TaNb3N4 (C2/m) / r2SCAN / cell length a 10.32 Å / cell parameter along the b axis 3.096 Å / unit-cell parameter c 5.477 Å / calculated density 9.915 g/cm^3 / mean nearest-neighbor separation 2.153 Å / conventional unit cell angle β 99.32 °
O$_8$SiSnZr$_2$ (I$\bar{4}$m2), -1% biaxial strain in the (001) plane / PBE / cell length a 6.735 Å / unit-cell parameter c 6.484 Å / calculated density 5.163 g/cm^3 / mean nearest-neighbor separation 1.850 Å / minimum first-shell coordination distance d$_{min}$ of Sn 1.929 Å / first-shell Sn bond distance (max.) 1.929 Å
CN$_2$Ti$_3$ (P$\bar{3}$m1), +1% biaxial strain in the (11-20) plane / PBE / cell length a 3.043 Å / unit-cell parameter c 7.479 Å / calculated density 5.125 g/cm^3 / mean nearest-neighbor separation 2.132 Å / minimum first-shell coordination distance d$_{min}$ of N 2.126 Å / first-shell N bond distance (max.) 2.187 Å
Mg3ZnO4 (Cmmm) / PBE / cell length a 6.035 Å / cell parameter along the b axis 8.539 Å / unit-cell parameter c 3.023 Å / calculated density 4.313 g/cm^3 / mean nearest-neighbor separation 2.122 Å